Relaxed structures from a DFT study of W(CO)6 adsorbed on bare monoclinic HfO2(001)

They can include metastable forms and reference structures, such as a clean host or a free molecule. Learned potentials proposed many of the starting structures, and made any amorphous part.

A slab (C6Hf32O70W), relaxed in r2SCAN+rVV10 with the first 24 atoms held:
109
Lattice="10.179 0 0 0 10.3684 0 0 0 31" pbc="T T F"
O 4.043 3.686 5
O 9.132 3.686 5
O 4.043 8.87 5
O 9.132 8.87 5
O 1.29 1.035 5.263
O 6.38 1.035 5.263
O 1.29 6.219 5.263
O 6.38 6.219 5.263
Hf 2.806 4.949 5.895
Hf 7.896 4.949 5.895
Hf 2.806 10.133 5.895
Hf 7.896 10.133 5.895
Hf 0.106 2.399 6.099
Hf 5.196 2.399 6.099
Hf 0.106 7.583 6.099
Hf 5.196 7.583 6.099
O 1.55 3.67 6.667
O 6.64 3.67 6.667
O 1.55 8.854 6.667
O 6.64 8.854 6.667
O 3.633 1.3 6.998
O 8.723 1.3 6.998
O 3.633 6.484 6.998
O 8.723 6.484 6.998
O 3.924 3.966 7.595
O 9.017 3.969 7.589
O 3.932 9.153 7.561
O 9.022 9.151 7.582
O 0.872 1.597 8.002
O 5.961 1.6 7.995
O 0.873 6.777 7.982
O 5.96 6.779 7.986
Hf 2.466 2.815 8.482
Hf 7.561 2.806 8.464
Hf 2.483 7.98 8.451
Hf 7.571 7.975 8.459
Hf 4.737 0.229 8.809
Hf 9.844 0.222 8.829
Hf 4.751 5.413 8.825
Hf 9.838 5.42 8.819
O 1.217 4.159 9.308
O 6.316 4.152 9.3
O 1.233 9.342 9.295
O 6.329 9.365 9.263
O 8.264 1.295 9.742
O 3.195 6.473 9.702
O 8.279 6.463 9.699
O 3.164 1.289 9.753
O 3.628 9.027 10.102
O 3.557 3.812 10.204
O 8.657 3.812 10.192
O 8.707 9.029 10.161
O 0.493 6.212 10.648
O 5.581 6.188 10.649
O 0.419 0.978 10.702
O 5.5 0.969 10.685
Hf 2.055 4.944 11.104
Hf 7.135 4.933 11.091
Hf 2.098 10.131 11.084
Hf 7.148 10.138 11.053
Hf 4.41 7.651 11.441
Hf 4.242 2.312 11.542
Hf 9.352 2.346 11.502
Hf 9.539 7.651 11.477
O 5.756 3.669 11.948
O 6.09 8.714 11.922
O 0.659 3.685 11.964
O 0.955 8.776 11.975
O 2.945 6.445 12.29
O 8.021 6.455 12.292
O 2.615 1.266 12.416
O 7.759 1.253 12.377
O 3.413 9.08 12.706
O 3.038 3.92 12.864
O 8.135 3.915 12.865
O 8.478 9.075 12.863
O 5.291 6.806 13.341
O 4.987 1.572 13.37
O 10.107 1.55 13.419
O 0.2 6.815 13.352
Hf 7.025 7.742 13.658
Hf 1.948 7.849 13.721
Hf 1.43 2.878 13.825
Hf 6.451 2.871 13.805
Hf 4.05 5.374 13.95
Hf 9.173 5.358 13.952
Hf 8.625 0.422 14.117
Hf 3.404 0.338 14.242
O 0.349 4.2 14.779
O 5.431 4.215 14.768
O 1.916 9.475 14.774
O 6.814 9.474 14.802
O 2.842 6.506 14.929
O 7.923 6.5 14.92
O 7.603 1.791 15
O 2.576 1.904 15.057
O 4.831 9.994 15.568
C 6.029 9.727 15.894
O 9.37 10.001 16.048
C 8.547 9.856 16.909
C 7.063 7.624 17.932
W 6.892 9.674 17.898
C 6.707 1.352 17.981
O 6.601 2.486 18.033
O 7.176 6.49 17.997
C 4.886 9.512 18.45
O 3.773 9.428 18.668
C 7.676 9.709 19.789
O 8.129 9.742 20.839

A slab (C6Hf32O70W), relaxed in r2SCAN+rVV10 with the first 24 atoms held:
109
Lattice="10.179 0 0 0 10.3684 0 0 0 31" pbc="T T F"
O 4.043 3.686 5
O 9.132 3.686 5
O 4.043 8.87 5
O 9.132 8.87 5
O 1.29 1.035 5.263
O 6.38 1.035 5.263
O 1.29 6.219 5.263
O 6.38 6.219 5.263
Hf 2.806 4.949 5.895
Hf 7.896 4.949 5.895
Hf 2.806 10.133 5.895
Hf 7.896 10.133 5.895
Hf 0.106 2.399 6.099
Hf 5.196 2.399 6.099
Hf 0.106 7.583 6.099
Hf 5.196 7.583 6.099
O 1.55 3.67 6.667
O 6.64 3.67 6.667
O 1.55 8.854 6.667
O 6.64 8.854 6.667
O 3.633 1.3 6.998
O 8.723 1.3 6.998
O 3.633 6.484 6.998
O 8.723 6.484 6.998
O 3.924 3.966 7.595
O 9.017 3.969 7.589
O 3.932 9.153 7.561
O 9.023 9.151 7.582
O 0.872 1.596 8.002
O 5.961 1.6 7.995
O 0.873 6.776 7.981
O 5.96 6.778 7.986
Hf 2.466 2.814 8.481
Hf 7.561 2.804 8.464
Hf 2.484 7.979 8.451
Hf 7.572 7.974 8.458
Hf 4.737 0.228 8.809
Hf 9.844 0.221 8.829
Hf 4.752 5.412 8.825
Hf 9.839 5.419 8.819
O 1.217 4.157 9.308
O 6.316 4.15 9.3
O 1.233 9.341 9.294
O 6.33 9.364 9.262
O 8.264 1.293 9.742
O 3.195 6.472 9.702
O 8.28 6.462 9.698
O 3.164 1.288 9.753
O 3.628 9.026 10.101
O 3.557 3.811 10.205
O 8.656 3.809 10.193
O 8.708 9.027 10.159
O 0.494 6.21 10.647
O 5.581 6.184 10.648
O 0.419 0.976 10.703
O 5.5 0.967 10.685
Hf 2.055 4.941 11.104
Hf 7.134 4.929 11.091
Hf 2.098 10.129 11.084
Hf 7.148 10.135 11.053
Hf 4.409 7.648 11.44
Hf 4.242 2.31 11.543
Hf 9.35 2.343 11.503
Hf 9.539 7.649 11.475
O 5.756 3.666 11.949
O 6.09 8.708 11.918
O 0.657 3.683 11.965
O 0.956 8.773 11.974
O 2.944 6.442 12.29
O 8.022 6.451 12.289
O 2.615 1.263 12.417
O 7.758 1.25 12.379
O 3.414 9.077 12.707
O 3.037 3.917 12.864
O 8.135 3.911 12.866
O 8.477 9.073 12.859
O 5.291 6.802 13.339
O 10.105 1.547 13.421
O 4.986 1.57 13.371
O 0.201 6.812 13.351
Hf 7.025 7.738 13.654
Hf 1.948 7.847 13.721
Hf 1.429 2.875 13.825
Hf 6.451 2.866 13.807
Hf 4.05 5.37 13.95
Hf 9.174 5.356 13.95
Hf 8.623 0.418 14.118
Hf 3.404 0.336 14.242
O 0.35 4.199 14.779
O 5.432 4.212 14.769
O 1.915 9.473 14.773
O 6.803 9.473 14.789
O 2.843 6.504 14.929
O 7.925 6.499 14.917
O 7.602 1.785 15.005
O 2.575 1.902 15.057
O 4.826 9.991 15.573
C 6.022 9.705 15.888
O 9.358 9.957 16.036
C 8.54 9.787 16.897
O 7.12 6.397 17.917
C 7.031 7.533 17.871
W 6.889 9.587 17.888
C 6.726 1.262 18.04
O 6.635 2.395 18.132
C 4.882 9.422 18.436
O 3.769 9.334 18.65
C 7.678 9.542 19.778
O 8.134 9.521 20.826
